Within rev-vdW-DF2, InScAsI [P-6m2, No. 187] is found to have a unit-cell parameter a of 3.998 Å, a c lattice constant of 18.66 Å, a density of 4.649 g/cm³, an avg. NN distance rNN of 2.764 Å, a shortest I–X distance (X in the first shell) of 3.029 Å and a maximum first-shell bond length around iodine of 3.029 Å.